Calculations on the scandium indium aluminum nitride Sc$_2$InAlN$_4$ (space group #166) with PBE0 yield a theoretical E$_g$^dir of 4.133 eV.

With HSE06@PBE, we obtain for a (100)-oriented surface of cristobalite-type boron arsenate (space group #82) (4.5 Å film) a theoretical E$_g$^dir of 4.735 eV.